Computed values

Crystal  Symmetry  Case  Method  Remark  Result
Al6NP2As3  P3m1  -  HSE06  -  computed band gap 0.8 eV
ordered In$_{0.25}$Al$_{0.75}$Sb$_{0.25}$As$_{0.75}$  P3m1, no. 156  -  PBEsol  -  CBM effective mass 0.07 m₀
CdBeZn$_2$S$_4$  P3m1, no. 156  using the MgBeZn$_2$S$_4$ cell parameters  r2SCAN+D3(BJ)  -  computed band gap 2.5 eV
LiZrRuP  F-43m  -  SCAN+rVV10  -  formation enthalpy -0.7 eV/atom
FrK$_2$TaO$_4$  I-42m, no. 121  -  r²SCAN  without LO-TO splitting  highest phonon wavenumber at q = 0 (without LO–TO splitting) 832 cm^-1
ordered BeZn$_2$S$_{2.5}$Se$_{0.5}$  P3m1, no. 156  -  PBEsol  -  harmonic mean of the directional hole effective masses 0.410 m₀; G$_{Hill}$ 38.14 GPa; Hill-averaged Young's modulus 98.74 GPa; elastic tensor component C$_{11}$ 129.2 GPa; elastic tensor component C$_{12}$ 56.32 GPa
SrSiN$_2$  Cmce, no. 64  -  MS-PBEl  -  harmonic mean of the directional hole effective masses 0.861 m₀
Pt$_8$Pd$_3$Au  C2/m, no. 12  -  optB88-vdW  doubtful: it includes the strain energy of another functional's geometry  formation enthalpy 0.0 eV/atom